Compound; Case; Method; Remark; Ground-state QTAIM charge of Zr [e]; Bader atomic charge q(Zr) in the core-hole final state, hole charge counted [e]
hydroxylated m-ZrO2(-111) at a bridging OH coverage of 4.5 nm⁻²; "surface Zr atom (bonded to 6 O, and to N of the adsorbate; 1.7 Å below the adsorbate-free surface's top heavy atom) beside the adsorbed product of the step OH* + aniline → NHPh* + H2O, adsorption density 0.75 nm⁻²"; r2SCAN on r2SCAN+rVV10 geometries; the product may have lower forms; 2.61; 2.62